Computed values

DFT-PBEsol predicts that a sheet of Ti2GeO2 (on the lattice of Ta2GeO2) has an average nearest-neighbour interatomic distance of 1.972 Å, a thickness d from the bottommost to the topmost atom of 6.413 Å and an average nearest-neighbor distance at the 2-coordinate Ti site of 1.791 Å.
hybrid DFT (HSE06) predicts that WS3 (P4/ncc) has a calculated band gap of 1.50 eV.
SevenNet-0 (machine-learned potential) predicts that Sr2HfNbO6 (P4/mmm) has a polycrystalline shear modulus in the Voigt-Reuss-Hill approximation of 71.95 GPa, a polycrystalline Young's modulus (Hill) of 187.8 GPa, an elastic stiffness constant C11 of 303.4 GPa, an elastic stiffness constant C12 of 85.71 GPa, an elastic stiffness constant C13 of 91.09 GPa and an elastic stiffness constant C33 of 305.0 GPa.
DFT-PBEsol gives Si2CN4 (Aea2) ((001) in-plane biaxial strain of +2.4%) a longest Si bond length in the first coordination shell of 1.765 Å and a strain perpendicular to the (001) plane of -1.365 %.